Calculations on Pd₂₀Te₇ [#148] with r2SCAN yield a centroid of the occupied palladium d states of -2.80 eV.